| formula | symmetry | system | method | result |
|---|---|---|---|---|
| LiLa2FeO6 | R-3 | +2.4% (0001) biaxial strain, out-of-plane dimension fixed | r²SCAN | orientationally averaged effective hole mass (harmonic average) 1.334 mₑ; largest local spin magnetic moment μ_spin 2.588 Bohr magnetons; strain energy 10.28 meV per atom; mean in-plane stress σ∥ (positive = tensile) 6.253 GPa |
| Mg3As2 | Pn-3m | +2.4% (001) biaxial strain, out-of-plane dimension fixed | DFT-LDA | softest optical mode frequency at q = 0 (negative if unstable) -53.88 1/cm |
| Pb2ZrNbO6 | P4/mmm | - | r²SCAN | D(E) averaged from about 0.2 eV below to about 0.2 eV above EF 0.445 states/eV per atom |
| Ga2AlAsSb2 | Imm2 | - | r²SCAN | atomic volume 26.8 A^3/atom |
| MgB2CGe | Pmn21 | - | GGA-PBEsol | calculated band-gap energy 0.00 eV |
| LuGaSn | Imma | - | GGA-PBE | mass per unit volume 8.659 g cm⁻³; average nearest-neighbor distance 2.904 angstrom; a-axis length 5.317 angstrom; lattice constant b 6.553 angstrom; lattice constant c 8.001 angstrom; average nearest-neighbor distance at the 8-coordinate Ga site 2.905 angstrom |
| L11 NiCu | R-3m | - | GGA-PBEsol | average Fermi velocity 3.515 10⁵ m/s; largest local spin magnetic moment μ_spin 0.202 Bohr magnetons |
| GeBi2S2Te2 | I-4m2 | P = 2 GPa | DFT-LDA | atomic volume 27.6 A^3/atom |
| Zr2CO | R-3m | - | GGA-PBEsol | mass per unit volume 7.087 g cm⁻³; average nearest-neighbor distance 2.284 angstrom; a-axis length 3.257 angstrom; average nearest-neighbor distance at the 6-coordinate Zr site 2.311 angstrom |
| AgCu2In | F-43m | - | GGA-PBEsol | atomic volume 15.2 A^3/atom |
| GaAlO3 | R3c | +1% biaxial strain in the (0001) plane | PET-MAD-S 1.6 (machine-learned potential) | strain energy 3.030 meV per atom; mean in-plane stress σ∥ (positive = tensile) 5.235 GPa |
| GeS | - | sheet, in-plane strain: +0.75%, biaxial | PBE+D3(BJ) | ionization energy 4.91 eV |